Simulation summary

Formula; Space group; System; Method; Calculated band gap [eV]; expt.
CsClF6; R-3, No. 148; -1.6% (0001) biaxial strain; HSE06; 4.58; -
InGaAs2; I-42d; -; r²SCANh; 0.86; Ga0.5In0.5As (alloy, F-43m): band gap = 0.72 eV (polycrystal, 300 K, direct, n = 5e16 to 2.5e18 cm-3, photoconductivity)
InAlBSb3; Pmn21; -; TASK; 0.48; -
Ru-Rh-Pt-Al compound RuRhPtAl3; Amm2, No. 38; -; PBEsol; 0.00; -
nickel selenide (NiSe); P4_2/mmc, No. 131; -; TM; 0.00; -
SnSH2; Cm, No. 8; at the lattice parameters of GeSH2; HSE06; 2.64; -
lithium barium oxide Li2BaO2; P-3m1, No. 164; -; rSCAN; 3.65; -
CrB-type YGe; -; under uniaxial strain of -3.6% in the [100] direction; MS-B86bl; 0.00; unstrained YGe (Cmcm): band gap = 0 eV (metallic, no gap)
NbRhPb; F-43m; on the lattice of NbRhSn; HSE06; 1.51; -
MgHg3S2Te2; Pm, No. 6; +1.6% (001) biaxial strain; HSE06; 0.50; -
lead tin mercury telluride Pb2Sn3HgTe6; Cm, No. 8; -; PBEsol; 0.00; -
hafnium vanadium nitride Hf3VN; Pm-3m, No. 221; at the lattice parameters of Hf3TiN; PBEsol+DMFT; 0.00; -